Q: What does PBEsol+D3(BJ) give for ordered In0.5Al0.5Sb [P3m1, No. 156]?
A: The direction-averaged hole mass mh (harmonic mean) is 0.070 m_e.